[MACE-MPA-0 (machine-learned potential)] HfZr7N8O4 in Imm2: E_form = -2.11 eV/atom
[SevenNet-0 (machine-learned potential)] TiCuPtAl in F-43m (remark: doubtful: it relaxed to a cell whose proportions differ from the given one's by over 8%; without LO-TO splitting): highest-frequency Γ mode without LO–TO splitting = 291 1/cm